First-principles data

HSE06 ΔSCF on r2SCAN+rVV10 geometries gives an F atom (bonded to 2 Hf of the surface; F-surface Hf 2.11 to 2.14 Å) of the adsorbed product of the step WF5* → WF4* + F* (earlier: WF6 dissociates at its bond to F) on pristine (-111) facet of m-HfO2 (areal coverage of 0.76 per square nanometer) (remark: not checked against measurements; the product may have lower forms) a F 1s core-electron binding energy shift (ΔCEBE) relative to F bound to W in an isolated WF6 molecule of -3.07 eV.
r2SCAN+rVV10 gives a surface Al atom (bonded to 5 Al, and to O and N of the adsorbate; 0.4 Å above the adsorbate-free surface's top heavy atom) beside intact adsorbed N2O on bare Al(111) (coverage 0.91 per nm²) (remark: at best metastable, as a reacted form is lower) a minimum bond distance r_min(Al–Al) of 2.74 Å, an upper end of the Al–Al bond-length range of 3.00 Å, a length of the Al-O bond to the adsorbed species of 1.91 Å and a length of the Al-N bond to the adsorbed species of 2.02 Å.
r²SCAN gives diamond (Fd-3m) with Tl on 1.56% of the C sites (2.8×10²¹ cm⁻³) (periodic array of neutral dopants, at the undoped r2SCAN lattice, no spin-orbit coupling) (remark: not checked against measurements; the valence band edge is ill-defined) a calculated band center of the minority-spin Tl p states within the gap relative to E_VBM of 1.03 eV, a calculated bottom of the minority-spin Tl p level in the gap above the valence band edge of 0.58 eV, a calculated top of the minority-spin Tl p level in the gap above the valence band edge of 1.32 eV, an occupation of the in-gap Tl p level in the minority-spin channel of 77 % and a minority-spin Tl p gap-level weight on Tl of 27 %.
transition-state theory on RPBE predicts that a single Ir adatom at an A step (with a square microfacet) of fcc Co(111) (remark: the same calculation in r2SCAN+rVV10 missed its lab check on barriers) has a single-path rate of terrace migration by hopping at 25 °C of 2.5e+10 s⁻¹ and a single-path rate of terrace migration by hopping at 100 °C of 6e+10 s⁻¹.
r²SCAN predicts that an O atom (bonded to 2 In and 1 Ga; 3.28 Å from the defect) at interstitial H (charge -1; as a hydroxyl; nearest metals Ga at 2.3 Å, Zn at 2.4 Å, Zn at 2.5 Å, Zn at 2.6 Å and In at 2.6 Å) in non-crystalline InGaZnO4 formed by cooling at 3 kelvin per picosecond (remark: such values missed their lab check; a learned potential made the glass; it may ionize in a larger cell; metals trap two of the electrons, and in HSE06 such forms are almost never as stable as charge +1) has a C_Q (e²qQ/h) of ¹⁷O of 2.92 MHz and a quadrupolar asymmetry parameter ηQ of 0.63.
r2SCAN ΔSCF gives the (C_O + Ti_Ga) complex in β-Ga2O3 (space group C2/m, #12) (charge -1, on the O site with 4 Ga at 1.87 to 2.07 Å and the Ga site with 6 O at 1.94 to 2.07 Å, atom: C with 3 Ga at 1.88 to 2.00 Å and 1 Ti at 1.93 Å, part of the defect) (remark: such values missed their lab check; less sure, as charge may have moved towards the hole) a C 1s binding energy minus that of interstitial carbon in charge state +4 of -11.42 eV and a C 1s XPS shift due to final-state effects (referenced to interstitial carbon in the +4 charge state) of -1.24 eV.
rev-vdW-DF2 predicts that SiH3Cl adsorbed on the Si-terminated NbSi2(10-12) surface pre-covered by 6.5 Br nm⁻² (1.53 nm² surface supercell) (remark: the surface itself rearranges) has a d_max(Si-H) within the adsorbate of 1.49 Å and a d(Si–Cl) in the adsorbate of 2.08 Å.
HSE06-D3(BJ) on r2SCAN+rVV10 geometries predicts that bilayer MgCl2 (antiparallel, midway between AbC AcB and AbC BaC) (registry given bottom first, anions in caps) (remark: not checked against measurements; sensitive to the layer spacing, which this method didn't relax) has a relative stacking energy (AbC AcB set to zero) of 10.43 meV per unit cell.
r2SCAN+rVV10 gives the reaction Hf-N + HCl → Hf-Cl + H-N of one molecule with one Hf-N bond in Hf2Si2O5N2 in non-crystalline form (at one 2.17 Å bond picked as typical, with the attacked Hf bonded to 3 N and 5 O, and the leaving N to 1 Si and 3 Hf at angles of 90°, 109° and 125° to the bond) (remark: this method missed its lab check on reaction energies; a learned potential made the glass; other bonds change too; the search is unsure in glasses with a metal; the molecule falls apart with no barrier; the attacked bond doesn't fully break) a ΔrE relative to the infinitely separated molecule and glass, negative if exoergic of 1.48 eV.
DLPNO-CCSD(T)/CBS//B3LYP-D4 plus ωB97M-V/SMD solvation predicts that the reaction of HF with In(OH)2(H2O)–AsH2 (model compound for InAs) that cleaves the In–As linkage in aqueous solution (no additional explicit waters, 1 M etchant, path with the incoming group binding the metal first) (remark: this method missed its lab check; the metal has fewer neighbors than in many solids, so may react far more easily than its film; the metal may hold too few waters; ωB97M-V's barriers on metals are below measured ones) has a ΔG‡ at 25 °C (maximum rise in G from the reactants or any prior on- or off-path minimum) of 124.3 kJ mol⁻¹ and a log10 k (Eyring, per bond, k in s⁻¹, 25 °C, 1 M etchant) of -9.0.
HSE06 predicts that Co_i in ferroelectric LiO3Ta (remark: a lower state may be missing; this method missed its lab check on levels) has an emission linewidth at room temperature for hole capture by the +1 charge state of 0.70 eV.
r2SCAN+rVV10 gives the reaction Br* + H* → HBr(g) (recombinative desorption) at the two atoms of one dimer (Ge-Br and Sn-H) on otherwise Cl-covered Ge(001)-2×1 (2.56 nm² cell) a zero-point energy correction to the activation energy of -0.08 eV and a difference in zero-point energy between the separated products and the reactant state (products minus reactant) of -0.05 eV.
optB86b-vdW on r2SCAN geometries predicts that Fe_N in cubic NZr (space group Fm-3m, #225) (remark: not checked against measurements) has a Fe impurity formation energy, referenced to bulk Fe and N2 of 6.03 eV.
rev-vdW-DF2 predicts that an ordered monolayer of the thiol C7H8S (R-SH → RS* + ½ H2, R = benzyl) on uncoated RuAl(110) substrate (grafting density 3.19 molecules/nm², 2 per simulation cell) (remark: r2SCAN+rVV10's magnetism here may be an artefact; a ring has leant over, and binds through its carbons) has a number of adsorbate–surface bonds averaged over the molecules of 5 per molecule, a bond length ⟨r(C_mol–Ru_surf)⟩ of 2.36 Å, a bond length ⟨r(S_mol–Ru_surf)⟩ of 2.33 Å and an adsorbate–surface S–Al bond length of 2.62 Å.
HSE06//r2SCAN+rVV10 predicts that GaN(0001) with 75% of the surface Ga atoms terminated by NH2 and 25% by NH3, after adsorption of 3.8 HCl/nm² (surface unit cell of 1.05 nm²) (remark: a rebuilt layer, which a real surface needn't reach; the polar slab has an unscreened field) has a highest occupied state of the slab's upper half relative to the vacuum level of -6.94 eV and a CBM of the slab's upper half vs. vacuum of -2.92 eV.
r2SCAN-D4//ωB97X-D3(BJ) gives the pre-reaction complex of the gas-phase protolysis Al(CH3)3 + CH3SH → Al(CH3S)(CH3)2 + CH4 (2S+1 = 1) (remark: not checked against measurements) a relative enthalpy at 298 K (vs. separated reactants) of -60.1 kJ mol⁻¹.
HSE06 on r2SCAN geometries predicts that a Ga atom (bonded to 4 O; 3.22 Å from the defect) at interstitial H (charge +1; as a hydroxyl; nearest metals Zn at 2.3 Å, Zn at 2.4 Å, Zn at 2.5 Å, Ga at 2.8 Å and Zn at 2.8 Å) in amorphous phase of In-Ga-Zn-O with 1:3:6 cation stoichiometry (remark: such values missed their lab check; a learned potential made the glass) has a NQCC C_Q for Ga-71 of 15.2 MHz.
r2SCAN with HSE06 band edges gives Sn_Al in cubic ordered AlSb0.125As0.875 (space group F-43m, #216) (ordered alloy, 16e Wyckoff site, 4-fold As coordination, average bond length 2.48 Å, chemical potentials of the pure elements) (remark: not checked against measurements) a formation energy ΔEf with the Fermi level at the center of the bandgap of 1.19 eV and a most stable charge state with the Fermi level at midgap of 1 e.
r²SCAN predicts that an ordered substitutional alloy with W occupying 1/16 of the Cu sites in Cu (space group Fm-3m, #225) (neutral Cu15W cell of space group Im-3m, uniaxial tension along [110], other stress components relaxed) has a lateral strain ε_lat normal to the plane containing the load axis and [001] at 1% longitudinal tensile strain of 0.2 %, a lateral strain ε_lat normal to the plane containing the load axis and [001] at 2.5% longitudinal tensile strain of 0.5 %, a lateral strain ε_lat normal to the plane containing the load axis and [001] at 5% longitudinal tensile strain of 1.2 %, a lateral strain ε_lat normal to the plane containing the load axis and [001] at 6.2% longitudinal tensile strain of 1.7 %, a lateral strain ε_lat normal to the plane containing the load axis and [001] at 6.9% longitudinal tensile strain of 2.0 % and a lateral strain ε_lat normal to the plane containing the load axis and [001] at 7.5% longitudinal tensile strain of 2.3 %.
rev-vdW-DF2 predicts that CH3 adsorbed on Al-terminated γ-TiAl(110) precovered with 4.4 Al(CH3) per nm² (1.37 nm² surface supercell) has a q_ads (Bader) of -0.75 e, an adsorption-induced work function shift Δφ of 0.10 eV and a highest harmonic vibrational frequency of the adsorbate of 3008 cm⁻¹.
PBEsol on r2SCAN geometries predicts that Rh diffusing interstitially in tetragonal AlN2Ti (space group I41/amd, #141) (ordered phase of the alloy) (remark: not checked against measurements) has an Em along [100] of 1.73 eV, an activation energy for migration in three dimensions of 1.86 eV and a formation energy of the highest transition state for Rh migration, referenced to bulk Rh of 10.00 eV.
rev-vdW-DF2 gives the reaction HCl* → Cl* + H* on Al-terminated D023-ZrAl3(110) a transition-state Cl–H bond length for the bond being broken of 1.48 Å, a rigid-slab imaginary frequency at the first-order saddle point, given as a positive number of 291 cm⁻¹, a net charge on the adsorbate at the saddle point (Bader partitioning) of -0.40 e and a zero-point energy correction to the forward activation energy of -0.08 eV.
RPBE on r2SCAN geometries gives Ge on Ta's site in amorphous Ir45Ta55 (mean over sites) (remark: not checked against measurements; a learned potential made the glass; some hops end in hardly any well; only 2 sites gave a value; sites were chosen for an easy hop of the host's atom) a barrier to jump into a neighbouring Ta vacancy of 0.27 eV.
HSE06 on r2SCAN+rVV10 geometries gives monoclinic (P21/c) ZrO2 with Al on 3.12% of the cation sites and Cl on 1.56% of the anion sites (stress-free, one quasi-random Zr31AlO63Cl cell) (remark: not checked against measurements) a HOMO energy relative to the polar Pca2_1 phase, anion-aligned of 0.00 eV and a CBO with respect to the polar Pca21 phase, aligned at the anions of -0.28 eV.